Computed values

Task: estimate the DFT (PBEsol) result for SrPtGa (P-6m2).
Answer: E_f -0.8 eV per atom

Task: estimate the DFT (r2SCAN) result for LiCuGa2Se4 (I-4).
Answer: m_e* 0.16 m_0